When WOCl4 adsorbed on bare Mo(110) (coverage 0.89 per nm², intact) is calculated with r2SCAN+rVV10 (remark: partly dissociated, with a bond stretched by over 18%; at best metastable, as a reacted form is lower in r2SCAN+rVV10), the min. d(W–Mo), adsorbate W to surface Mo is 2.52 angstrom, the min. d(Cl–Mo), adsorbate Cl to surface Mo is 2.56 angstrom, the min. d(O–Mo), adsorbate O to surface Mo is 2.13 angstrom, the largest adsorption-induced change in W-O bond length is 0.429 angstrom and the largest adsorption-induced change in W-Cl bond length is 0.272 angstrom.